Simulation summary

Crystal; Case; Method; Remark; Result
the Σ51 (117)[1-10] symmetric tilt grain boundary in diamond-cubic C; -; DFT-r2SCAN; "not checked against measurements; a lower structure may exist; may not be converged"; work of separation 6.92 J/m²
Σ31 (651)[-111] symmetric tilt grain boundary in CsCl-type IrAl; -; DFT-r2SCAN; not checked against measurements; work of separation 3.10 J/m²
Σ11 (113)[1-10] symmetric tilt grain boundary in diamond-cubic Ge; -; DFT-r2SCAN; not checked against measurements; work of separation 2.06 J/m²
Σ13 (510)[001] symmetric tilt grain boundary in C11b WSi2; -; RPBE; not checked against measurements; work of separation 3.43 J/m²
Σ5 (430)/(100)[001] asymmetric tilt grain boundary in bcc Ta; -; RPBE; not checked against measurements; work of separation 3.31 J/m²
Σ61 (954)[-111] symmetric tilt grain boundary in fcc Al; -; DFT-PBEsol; not checked against measurements; work of separation 1.71 J/m²
Σ21 (4-21)[11-2] symmetric tilt grain boundary in bcc Nb; -; DFT-PBEsol; not checked against measurements; work of separation 3.92 J/m²
the Σ51 (117)[1-10] symmetric tilt grain boundary in bcc W; -; RPBE; not checked against measurements; work of separation 4.94 J/m²
the Σ75 (7-51)[11-2] symmetric tilt grain boundary in fcc Ag; -; RPBE; "not checked against measurements; a lower structure may exist"; work of separation 1.04 J/m²
Σ65 (740)[001] symmetric tilt grain boundary in fcc Rh; -; DFT-PBEsol; not checked against measurements; work of separation 4.30 J/m²
Σ11 [1-10] (77-1)_1/(-5-57)_2 asymmetric tilt boundary in an fcc Cu bicrystal; -; DFT-PBEsol; "not checked against measurements; a lower structure may exist; the work of separation may be too high; may not be converged; may depend on the cell's size"; work of separation 3.02 J/m²
the bcc Mo(001) / 6.7 Cl atoms per nm² / bcc Mo(001) junction; listed from the bottom up, close-packed rows parallel; DFT-r2SCAN; "this method missed its lab check; an idealized interface; the parted faces rebuild; a lower electronic state may exist; it has moments that may be an artifact"; work of separation (at the weakest cut) 1.85 J/m²
the Σ51 (551)[1-10] symmetric tilt grain boundary in fluorite CoSi2; -; DFT-r2SCAN; "not checked against measurements; may include another fault beside the boundary; a lower structure may exist; may depend on the cell's size"; work of separation 2.86 J/m²
(31-44) twin boundary in ruthenium with the hexagonal close-packed structure; -; DFT-r2SCAN; not checked against measurements; work of separation 4.65 J/m²
the coincidence interface of tetragonal MoSi2(110) with N-terminated WC-type TaN(0001); matched at 4:9 surface cells, rotated by 0.1°, TaN strained by 2.8% and 2.5%; DFT-r2SCAN; "this method missed its lab check; an idealized interface; the parted face is only metastable"; work of separation (each face keeping its interfacial atoms) 3.42 J/m²
twin boundary on the (22-41) plane of WC-structure WC; -; RPBE; not checked against measurements; work of separation 3.73 J/m²
the Σ35 (513)[11-2] symmetric tilt grain boundary in rock-salt TiC; -; DFT-r2SCAN; not checked against measurements; work of separation 4.08 J/m²
the Si-terminated fluorite NiSi2(111) / 8 N atoms per nm² / Si-terminated fluorite NiSi2(111) junction; listed from the bottom up, close-packed rows parallel, the two leads twinned; RPBE; "the same calculation in r2SCAN missed its lab check; an idealized interface; the parted faces rebuild; a lower structure may exist"; work of separation (at the weakest cut) 1.47 J/m²
the Σ49 (9-14)[11-2] symmetric tilt grain boundary in fcc Ir; -; RPBE; "not checked against measurements; the work of separation may be too high; may not be converged"; work of separation 3.79 J/m²
Σ13 (510)[001] symmetric tilt grain boundary in diamond-cubic Si; -; DFT-HSE06; "not checked against measurements; a lower structure may exist"; work of separation 2.81 J/m²
(-131) twin boundary in m-HfO2; -; DFT-r2SCAN; not checked against measurements; work of separation 2.65 J/m²
Σ11 (441)/(-2-25)[1-10] asymmetric tilt grain boundary in rock-salt TiN; -; DFT-PBEsol; not checked against measurements; work of separation 3.40 J/m²
O-decorated interface (8.1 O/nm²) between two L1_2-phase Al3Sc(111) crystals; listed from the bottom up, close-packed rows parallel, the two leads aligned; DFT-r2SCAN; "this method missed its lab check; an idealized interface; a lower structure may exist"; work of separation (at the weakest cut) 1.39 J/m²
Σ3 (110) twist grain boundary in rock-salt MgO; -; DFT-r2SCAN; "not checked against measurements; the cut leaves faces that lie above the crystal's plain ones"; work of separation 2.68 J/m²
the Σ3 (22-1)/(001)[1-10] asymmetric tilt grain boundary in rock-salt HfN; -; DFT-PBEsol; "not checked against measurements; a lower structure may exist; the cut leaves faces that lie above the crystal's plain ones"; work of separation 3.33 J/m²
[1-100](11-21) STGB of hcp Re; -; DFT-r2SCAN; not checked against measurements; work of separation 7.07 J/m²
Al-terminated θ-CuAl2(110)/H/Al2-terminated θ-CuAl2(110) junction with 8.2 H atoms/nm²; listed from the bottom up, close-packed rows parallel; DFT-r2SCAN; "this method missed its lab check; an idealized interface"; work of separation (at the weakest cut) 1.61 J/m²
the (41-54) twin boundary in WC-type TaN; -; RPBE; "not checked against measurements; a lower structure may exist; the cut leaves faces that lie above the crystal's plain ones"; work of separation 2.96 J/m²
Σ19 (532)[-111] STGB in CsCl-type RhAl; -; RPBE; not checked against measurements; work of separation 2.61 J/m²
the (101) twin boundary in MnP-type NiSi; -; DFT-PBEsol; "not checked against measurements; a lower structure may exist"; work of separation 3.77 J/m²